B3LYP-D4/C-PCM with 12 explicit outer waters gives the [Ge(C4H3O5)(OH)3]²⁻ anion in water (trigonal bipyramidal, singlet, ligand bound by 1 alcohol O and 1 carboxyl O; ligand, in any protonation state: L-malate) an average Ge–O_alc distance of 1.832 Å, a d_av(Ge–O_carboxyl) of 2.063 Å, an average Ge–O(hydroxide) bond length of 1.807 Å, a number of H-bonds donated by the solute to the outer waters of 2 and a total number of HBs accepted from the outer solvating waters of 9.